Crystal, Symmetry, System, Method, Result
SrZrTeO₆, No. 163, holes, HSE06+SOC, (S²σ/τ)_max at T = 300 K 11 ×10¹⁰ W/(m K² s); (S²σ/τ)_max at T = 600 K 15 ×10¹⁰ W/(m K² s); (S²σ/τ)_max at T = 900 K 16 ×10¹⁰ W/(m K² s)
BaSi(BO₃)₂, No. 148, -, DFT-r2SCAN, vib. free energy (50 K) 105 meV atom⁻¹; vib. free energy (100 K) 104 meV atom⁻¹; vib. free energy (200 K) 97 meV atom⁻¹; vib. free energy (298 K) 86 meV atom⁻¹; vib. free energy (600 K) 20 meV atom⁻¹; vib. free energy (1000 K) -115 meV atom⁻¹
KSbP₂S₆, No. 4, holes, r2SCAN+SOC, maximum PF/τ at 300 K with a Seebeck coefficient of at least 100 μV/K in magnitude 5.0 ×10¹⁰ W/(m K² s)
AgCd₂GaS₄, No. 31, -, DFT-r2SCAN, phonon cutoff frequency 368 cm^-1; highest zone-center longitudinal optical phonon frequency 368 cm^-1; phonon band centre 183 cm^-1; Debye characteristic temperature from the first moment of the phonon spectrum 351 K; width of the widest forbidden frequency range between phonon bands 54 cm^-1; zero-point energy 34.1 meV atom⁻¹